DFT results

Within r2SCAN, the (0001) surface of TaSn2 (space group P6222) (12.3 Å film) is found to have a D(E) averaged from about 0.2 eV below to about 0.2 eV above EF of 0.813 states/eV per atom.
Within r2SCAN, the (11-20) surface of Mn4ZnGaC2 (space group P-6m2) (5.7 Å film) is found to have a D(E) averaged from about 0.2 eV below to about 0.2 eV above EF of 0.478 states/eV per atom, a DOS spin polarization near EF of -8.92 % and a maximum local spin moment of 3.221 μ_B.
The (101) surface of LaCo2As2 (space group I4/mmm) (3.7 Å film) was studied in WC, where its D(E) averaged from about 0.2 eV below to about 0.2 eV above EF equals 0.937 states/eV per atom, its DOS spin polarization near EF equals -67.82 % and its maximum local spin moment equals 0.403 μ_B.
Within r2SCAN, the (001) face of V2W5 (space group C2/m) (thickness t = 6.9 Å) is found to have a D(E) averaged from about 0.2 eV below to about 0.2 eV above EF of 0.916 states/eV per atom.
The (001) face of AgCuAu2Sn2 (space group Immm) (thickness t = 13.5 Å) was studied in LDA (VWN) (remark: doubtful), where its D(E) averaged from about 0.2 eV below to about 0.2 eV above EF equals 0.382 states/eV per atom.
The (110) face of CaYAgAl (space group F-43m) (thickness t = 10.2 Å) was studied in r2SCAN (remark: doubtful), where its D(E) averaged from about 0.2 eV below to about 0.2 eV above EF equals 0.602 states/eV per atom.
The (010) face of Sr2Ni2Sn2N (space group C2/m) (thickness t = 8.3 Å) was studied in r2SCAN, where its D(E) averaged from about 0.2 eV below to about 0.2 eV above EF equals 0.666 states/eV per atom.
HfTiN (space group C2/m) was studied in MS-B86bl, where its D(E) averaged from about 0.2 eV below to about 0.2 eV above EF equals 0.743 states/eV per atom.